compound & symmetry & system & experiment & theory & result \\
\hline
orthorhombic CsBaP & Pbcn & - & - & r²SCAN+rVV10 & κ$_{L}$ along a at room temperature (BTE, r2SCAN) 0.58 W/m·K; κ$_{lat}$,b (300 K, BTE, r2SCAN) 0.69 W/m·K; κ$_{L}$,c(300 K) from DFT (r2SCAN) + phonon BTE 0.71 W/m·K; MFP below which phonons contribute 50% of κ$_{lat}$ at room temperature (r²SCAN, BTE) 31.3 nm; Tr(κ$_{L}$)/3 of the isotopically pure material at room temperature (BTE, r2SCAN functional) 0.66 W/m·K; four-phonon contribution to the total scattering rate of heat-carrying phonons at room temperature (BTE, r2SCAN) 14.1 % \\
cubic Mg$_{7}$VO$_{8}$ & Fm$\bar{3}$m & - & - & r²SCAN+U & shear modulus of elasticity 130 GPa; Young's modulus 311 GPa \\
NaScTi2O6 & P312 & - & - & PBE0 & volume 13.9 Å3/atom \\
monoclinic CaP$_{4}$ & P2$_{1}$/c & - & - & r²SCAN & net magnetic moment μ 0.00 μB per atom \\
PaPo2Te3 & Cmcm & (010) surface & - & r²SCAN+rVV10 & electron work function 4.60 eV \\
monoclinic Ba$_{2}$Te$_{7}$O$_{16}$ & C2 & (001) facet & - & r²SCAN & surface energy 0.31 J m⁻² \\
monoclinic Cd$_{2}$As$_{3}$P & C2 & - & - & HSE06 & computed lowest direct bandgap 1.62 eV \\
AlB2-type BeB$_{2}$ & - & - & BeB2 (phase not stated): density 2.42 g/cm³ (theoretical density) & r²SCAN & crystal density 2.38 g/cm³; decomposition energy ΔE$_{d}$ (compound minus competing phases) 252 meV per atom; cohesion energy 5.25 eV per atom; N(E$_{F}$) 0.15 per eV per atom \\
tetragonal CaDy$_{3}$Ni$_{6}$P$_{6}$O$_{2}$ & P4mm & - & - & Meep, on r²SCAN & extinction ratio of the wire grid at 193 nm 27.8 dB; WGP transmission T (λ = 193 nm) 28 % \\
Cu7SnS8 & F-43m & - & - & r²SCAN, from the optical spectrum & intraband plasma energy ħω_p 2.94 eV \\
LuY(BO3)2 & R-3 & - & - & r²SCAN0 & total (electronic + ionic) dielectric constant 11.1 \\
orthorhombic Cs$_{2}$MgHgCdTe$_{4}$ & I222 & - & - & r²SCAN+rVV10 & B$_{0}$ 20 GPa \\
monoclinic La$_{2}$Be$_{2}$O$_{5}$ & C2/c & - & - & r²SCAN & volume 11.4 Å3/atom \\
rhombohedral FeCrO$_{3}$ & R3c & - & - & r²SCAN+U with independent particles and r²SCAN+U's gap, at long wavelengths & IPA birefringence Δn(0) in the static limit 0.045; n(0) (IPA) 2.48 \\
cubic RbKLiFeF$_{6}$ & F$\bar{4}$3m & - & - & PBEsol, at 300 K with vibrations & PBEsol volume at room temperature including vibrational effects 13.87 Å3/atom \\
tetragonal BiScTe & P4/nmm & (110) facet & - & r²SCAN+rVV10 & surface energy 0.58 J m⁻² \\